{"formula": "LaGaOSe2", "sg": "Pca2_1, no. 29", "xc": "DFT (r2SCAN)", "lattice constant a [Å]": 5.999, "lattice constant b [Å]": 12.30, "lattice constant c [Å]": 5.977}
{"formula": "(100) RbBaBr3 surface", "sg": "Pmmn, no. 59", "case": "12.2 Å thick film", "xc": "vdW-DF3-opt2", "ionization potential [eV]": 5.65}
{"formula": "(11-20) CoAu2AgIn surface", "sg": "P3m1, no. 156", "case": "6.5 Å thick film", "xc": "DFT (r2SCAN)", "remark": "doubtful: the cells may differ in a second way, such as a distortion that only some of them made, so their differences needn't come from the stated change", "surface energy [J/m²]": 0.89}
{"formula": "(10-11) Ta6Nb surface", "sg": "R-3, no. 148", "case": "8.2 Å thick film", "xc": "r2SCAN+SOC", "density of states within about 0.2 eV of the Fermi level [states/eV per atom]": 1.224}
{"formula": "(10-10) TiPdAl surface", "sg": "P6_3/mmc, no. 194", "case": "7.7 Å thick film", "xc": "MS-B86bl", "work function [eV]": 4.67}
{"formula": "Hf2ZrC3", "sg": "P-3m1, no. 164", "case": "Nb on the Zr site, doped with 12.5% niobium", "xc": "TM", "density of states within about 0.4 eV of the Fermi level [states/eV per atom]": 0.161}
{"formula": "SrAu4In", "sg": "F-43m", "xc": "BEEF-vdW", "density of states within about 0.4 eV of the Fermi level [states/eV per atom]": 0.493, "shear modulus (Hill average) [GPa]": 13.94, "Young's modulus (Hill average) [GPa]": 38.98, "elastic constant C11 [GPa]": 77.46, "elastic constant C12 [GPa]": 56.91, "elastic constant C44 [GPa]": 17.10}
{"formula": "LaGa4Al", "sg": "Cmcm", "xc": "DFT (r2SCAN)", "density of states within about 0.4 eV of the Fermi level [states/eV per atom]": 0.410}
{"formula": "(001) ZrTa4C5 surface", "sg": "I4/mmm, no. 139", "case": "11.2 Å thick film", "xc": "DFT (r2SCAN)", "mean distance to the nearest neighbour [Å]": 2.180, "distance between the film's outermost nuclei [Å]": 9.109, "shortest distance between two atoms [Å]": 2.068}
{"formula": "Ti4WIn3", "sg": "P4/mmm, no. 123", "xc": "DFT (LDA)", "density of states within about 0.4 eV of the Fermi level [states/eV per atom]": 0.812}
{"formula": "Rb2KTlI4", "sg": "P2/m, no. 10", "case": "neutral Tl vacancy defect, supercell of 32 atoms", "xc": "hybrid DFT (HSE06)", "net spin moment of the cell [μB]": 1, "largest spin moment on one atom [μB]": 0.103}
{"formula": "(11-20) Co2Ni2InSb surface", "sg": "P-6m2, no. 187", "case": "8.5 Å thick film", "xc": "DFT (PBEsol)", "remark": "not the ground state", "density of states within about 0.2 eV of the Fermi level [states/eV per atom]": 1.284, "spin polarisation near the Fermi level [%]": -56.28, "largest spin moment on one atom [μB]": 1.446}
{"formula": "CrZrTaC3", "sg": "Imm2, no. 44", "case": "Cl on the C site (site 3 of 3), site fraction 1/15", "xc": "v2-sregTM", "density of states within about 0.4 eV of the Fermi level [states/eV per atom]": 0.305, "spin polarisation near the Fermi level [%]": 9.23, "net spin moment of the cell [μB]": 8.715, "largest spin moment on one atom [μB]": 2.228}
{"formula": "PtSbSe", "sg": "P2_13, no. 198", "xc": "r2SCAN+SOC", "density of states within about 0.4 eV of the Fermi level [states/eV per atom]": 0.408}
{"formula": "(010) HfTi2CrC4 surface", "sg": "C2/m, no. 12", "case": "6.1 Å thick film", "xc": "DFT (r2SCAN)", "work function [eV]": 3.87}
{"formula": "MnFe3Ni2", "sg": "C2/m, no. 12", "xc": "DFT (PBEsol)", "remark": "doubtful", "shortest distance between two atoms [Å]": 2.429}
{"formula": "TiS", "sg": "P63/mmc", "case": "F substituting for S, 1 in 18", "xc": "DFT (r2SCAN)", "density of states within about 0.4 eV of the Fermi level [states/eV per atom]": 0.671}
{"formula": "YRhNiB2C", "sg": "I-4m2", "case": "(100) surface, 5.4 Å film", "xc": "hybrid DFT (HSE06)", "density of states within about 0.2 eV of the Fermi level [states/eV per atom]": 0.272}
{"formula": "(11-20) Rh4Co surface", "sg": "R-3m, no. 166", "case": "7.9 Å thick film", "xc": "DFT (LDA)", "work function [eV]": 4.79}
{"formula": "Sc5AuAl4", "sg": "P4/mmm, no. 123", "xc": "r2SCAN-L", "density of states within about 0.4 eV of the Fermi level [states/eV per atom]": 0.676}
{"formula": "CaY2Se4", "sg": "P2/m, no. 10", "case": "P on the Se site (5-fold site), site fraction 1/16", "xc": "DFT (r2SCAN)", "remark": "doubtful", "largest spin moment on one atom [μB]": 0.514}
{"formula": "Pd2SnTe3Se3", "sg": "Cm, no. 8", "xc": "DFT (LDA)", "density of states within about 0.4 eV of the Fermi level [states/eV per atom]": 0.466}
{"formula": "rhombohedral BTO", "sg": "R3m, no. 160", "xc": "hybrid DFT (HSE06)", "remark": "doubtful", "hole mass (harmonic mean over directions) [m_e]": 1.746}
{"formula": "LiAuBr2", "sg": "R-3m, no. 166", "xc": "DFT (r2SCAN)", "hole mass (harmonic mean over directions) [m_e]": 1.313}
{"formula": "SnGe6SeS4Te2", "sg": "Imm2, no. 44", "xc": "BLYP", "remark": "doubtful: it includes the strain energy of another functional's geometry", "energy of formation [eV per atom]": -0.15}
{"formula": "(10-11) strontium metatantalate surface", "sg": "P-31m, no. 162", "case": "10.4 Å thick film", "xc": "DFT (PBEsol)", "surface energy [J/m²]": 0.72}
{"formula": "ScBiSe3", "sg": "P2_1/m, no. 11", "xc": "SevenNet-l3i5 (machine-learned potential)", "bulk modulus [GPa]": 31}
{"formula": "(001) lead dioxide surface", "sg": "Pnnm, no. 58", "case": "8.5 Å thick film", "xc": "HSEsol+SOC", "calculated smallest direct gap [eV]": 1.040}
{"formula": "tetragonal strontium hafnate", "case": "Zr on the Sr site, site fraction 1/8", "xc": "DFT (PBEsol)", "remark": "doubtful: the moment doesn't fit the electron count, so bands are partly filled on this k-mesh", "net spin moment of the cell [μB]": 1.875, "largest spin moment on one atom [μB]": 0.705}
{"formula": "Pd13Si2", "sg": "P-1, no. 2", "case": "Bi on the Si site, site fraction 1/4", "xc": "hybrid DFT (HSE06)", "density of states within about 0.4 eV of the Fermi level [states/eV per atom]": 0.470}
{"formula": "Fe4Co3Ni9", "sg": "P-4m2", "xc": "DFT (r2SCAN)", "energy of formation [eV per atom]": -0.11}
{"formula": "(101) Mg4HfAg5 surface", "sg": "P4/mmm, no. 123", "case": "12.5 Å thick film", "xc": "HISS", "remark": "doubtful: it includes the strain energy of another functional's geometry", "surface energy [J/m²]": 1.19}